First-principles data

HISS gives a Ge dangling bond (backed by three O) near the interface of GeO2 on Ge(001) (3.7 Å into the amorphous GeO2 from interface 2, total charge 0, reaction: Ge-H + NH3 → Ge-NH2 + H2) (remark: one path at one site in one model; the bonds that change differ from those named; not checked against measurements) an energy of the initial state relative to the neutral passivated site alone and NH3 in the gas of 0.35 eV and an energy of the transition state relative to the neutral passivated site alone and NH3 in the gas of 1.69 eV.